First-principles data

DFT-PBEsol run on In5Ga3P4As4 in Cm (remark: doubtful: the gap is so narrow that the bands may be inverted) finished: hole effective mass (harmonic mean over directions) = 0.067 m₀
DFT-PBEsol run on Co3PdNi in R3m, No. 160, Fe-on-Co substitution (Fe_{Co}) (next to 9 Co and 3 Ni), 8.33% Fe-doped finished: D(E) averaged from about 0.4 eV below to about 0.4 eV above EF = 1.090 states/eV per atom, spin polarization P close to the Fermi level = -62.19 %, maximum spin magnetic moment on a single atom = 2.723 μ_B
r2SCAN+rVV10 run on Hf2Zr2S5Te3, As-on-S substitution (As_{S}) (site 3 of 5) in a sheet, 1-in-15 replacement finished: work function φ = 5.6 eV
DFT (LDA) run on La2AlGe2 in P4/mbm, No. 127, neutral H interstitial defect (H_{i}), 30 atoms per supercell, pure elements as reference (remark: doubtful: it includes the strain energy of another functional's geometry) finished: formation energy = -0.4 eV